Simulation summary

Crystal & Space group & Case & Theory & Remark & Result & measured \\
\hline
tetragonal ZnMg2N2 & I4/mmm & (110) surface plane, 8.8 Å film & HSE03 & - & ionization potential 4.8 eV & - \\
TiW2NbO8 & Imm2 & - & MACE-MPA-0 (machine-learned potential) & doubtful: it relaxed to a cell whose proportions differ from the given one's by over 8%; without LO-TO splitting & top zone-centre optical mode 552 cm⁻¹ & - \\
IrB & - & (11-20) surface slab, about 14 Å thick & HISS & - & WF 5.5 eV & - \\
orthorhombic PdRbCsSe2 & Imm2 & (100) surface plane, 11.5 Å film & r2SCAN meta-GGA & - & average nearest-neighbor distance ⟨dNN⟩ 2.829 Å; distance between the top and bottom atomic planes of the slab 10.54 Å; minimum nearest-neighbour distance 2.362 Å & - \\
trigonal PbMnTeO6 & P312 & - & MACE-MPA-0 (machine-learned potential) & not the ground state; without LO-TO splitting & top zone-centre optical mode 625 cm⁻¹ & - \\
cubic BiIrSc & F-43m & neutral Sc-on-Ir antisite defect (ScIr), 24-atom cell, from the pure elements & GGA-PBEsol & - & energy of formation 2.1 eV & - \\
trigonal NbLiO3 & - & Nb-site Pb (PbNb), 1 in 8 & DSH & - & calculated largest energy gap near the Fermi level 3.332 eV; calculated electronic gap between occupied and empty levels 0.000 eV; cell spin magnetic moment 1 Bohr magnetons; highest spin moment of any atom 0.294 Bohr magnetons & undoped NbLiO3 (R3c): optical gap = 3.81 eV (powder, direct allowed Tauc fit, UV-Visible Tauc plot) \\
orthorhombic BiPbFr & Imm2 & (010) surface plane, 10.8 Å film & optPBE-vdW & - & γ_surf 0.3 J m-2 & - \\
cubic Co6BSn2 & Fm-3m & (111) surface plane, 8.6 Å film & HSE06 hybrid DFT & doubtful: it includes the strain energy of another functional's geometry & γ_surf -0.4 J m-2 & - \\
Li2RaGeSe4 & I-42m & - & r2SCAN meta-GGA & - & mean atomic volume 27 Å^3/atom & - \\
orthorhombic SnSi5C3Ge3 & Pmm2 & - & GFN1-xTB (tight binding) & - & electronic DOS in a window of about ±0.4 eV centered on the Fermi energy 0.107 states/eV per atom & - \\
tetragonal PtCaSiGe2 & I4mm & - & PET-MAD-S 1.6 (machine-learned potential) & without LO-TO splitting & top zone-centre optical mode 358 cm⁻¹ & - \\
rhombohedral PtLa2Se & R-3m & - & BEEF-vdW & doubtful: it includes the strain energy of another functional's geometry & formation energy per atom -1.5 eV atom⁻¹ & - \\
AlB2-type ScB2 & P6/mmm & B-site O (OB), 1 in 16 & vdW-DF3-opt2 & - & electronic DOS in a window of about ±0.4 eV centered on the Fermi energy 0.268 states/eV per atom & - \\
orthorhombic Al4HgZnPt10 & Immm & - & PET-OMAD-S (machine-learned potential) & - & shear modulus (VRH average) 77.13 GPa; Hill-averaged Young's modulus 205.9 GPa; frequency of the highest optical mode at Γ in the computed cell 277.4 cm⁻¹; mixing energy relative to Pt5ZnAl2 and Pt5HgAl2 in the Cmmm structure 6.032 meV per atom; Poisson's ratio (Hill) 0.335; vL (polycrystal) 4.356 km/s & - \\
Sc4Hf5ZrCo4 & P1 & - & r2SCAN+rVV10 & - & electronic DOS in a window of about ±0.4 eV centered on the Fermi energy 1.053 states/eV per atom & - \\
rhombohedral MgK2C2O6 & R-3m & Mg-site Ag (AgMg), 1 in 4 & DFT-LDA & doubtful: the moment doesn't fit the electron count, so bands are partly filled on this k-mesh & calculated largest energy gap near the Fermi level 3.804 eV; calculated electronic gap between occupied and empty levels 0.000 eV & - \\
FeCoNi3 & R3m & (11-20) surface, 8.6 Å film & PET-OMat-S (machine-learned potential) & - & γ_surf 2.4 J m-2 & - \\
LaTlSSe & R3m & (11-20) surface, 4.3 Å film & HSE06 hybrid DFT & - & average nearest-neighbor distance ⟨dNN⟩ 2.811 Å; distance between the top and bottom atomic planes of the slab 2.081 Å; minimum nearest-neighbour distance 2.687 Å & - \\
W3Mo5 & Pmm2 & V substituting for Mo (site 3 of 5), 1 in 20 & GGA-PBEsol & - & electronic DOS in a window of about ±0.4 eV centered on the Fermi energy 0.560 states/eV per atom & - \\
CsNaPbF6 & P312 & neutral F vacancy, 27-atom cell & AM05 & doubtful & calculated largest energy gap near the Fermi level 2.987 eV & - \\
trigonal BiSeBr & P3m1 & - & PET-MAD-S 1.6+D3(BJ) (machine-learned potential) & - & mean atomic volume 31 Å^3/atom & - \\
NbSi15N16O8 & P1 & - & HSE06 hybrid DFT & - & calculated largest energy gap near the Fermi level 2.671 eV; calculated electronic gap between occupied and empty levels 2.121 eV; highest spin moment of any atom 0.482 Bohr magnetons & - \\
trigonal TiNa2F6 & P-31m & - & HSE06 hybrid DFT & - & formation energy per atom -3.4 eV atom⁻¹ & - \\